{"compound": "BCo6PbSn", "space_group": "F-43m", "method": "DFT (PBEsol)", "mean atomic volume [Å³ per atom]": 12}
{"compound": "AuCu2Zn", "space_group": "I4/mmm", "method": "DFT (PBEsol)", "mean atomic volume [Å³ per atom]": 13}
{"compound": "Sc2SbS", "space_group": "Pmmn", "method": "vdW-DF3-opt2", "mean atomic volume [Å³ per atom]": 21}
{"compound": "GeInTe2", "space_group": "R-3m", "method": "DFT (PBEsol)", "mean atomic volume [Å³ per atom]": 27}